Cl₆LuSb (C2) / HSE06+D3 / average distance from the Cl site to its 2 nearest neighbors 2.628 Å